First-principles data

| Compound | Symmetry | System | Theory | Remark | Result |
|---|---|---|---|---|---|
| alpha-Al2O3 | R-3c | N on O's site next to interstitial H, charge -1, spin 1/2, about C1 symmetry, nucleus: Al with 6 O at 1.88 to 1.97 Å and 1 H at 1.93 Å, 1.93 Å from the atom with the most spin | DD-PBE0 on HSE06 geometries | this charge is never the stable one | ²⁷Al C_Q 0.91 MHz; atomic spin population (Voronoi partitioning) 0.004 electrons |
| α-quartz silica | - | Al_Si-As_Si complex, charge -1, spin 1/2, about C1 symmetry, nucleus: Al with 4 O at 1.72 to 1.75 Å, part of the defect, 3.15 Å from the atom with the most spin | PBEsol on HSE06 geometries | this charge is never the stable one | ²⁷Al C_Q 3.45 MHz; atomic spin population (Voronoi partitioning) 0.001 electrons |
| aluminum nitride | - | V_N-Hᵢ complex, charge +1, spin 1/2, about C1 symmetry, nucleus: Al with 3 N at 1.85 to 1.89 Å, with the most spin | PBEsol on HSE06 geometries | this charge is never the stable one | ²⁷Al C_Q 14.4 MHz; atomic spin population (Voronoi partitioning) 0.224 electrons |
| gallium nitride | - | Al_Ga-Nᵢ complex, charge 0, spin 1/2, about C1 symmetry, nucleus: Al with 5 N at 1.85 to 2.15 Å, part of the defect, 1.85 Å from the atom with the most spin | DFT-HSE06 | - | ²⁷Al C_Q 9.55 MHz; η_Q 0.42; atomic spin population (Voronoi partitioning) 0.007 electrons; site-projected net spin of s character (PAW sphere) -0.001 electrons; site-projected net spin of p character (PAW sphere) -0.001 electrons; d-projected spin magnetization within the atom's PAW sphere 0.004 electrons |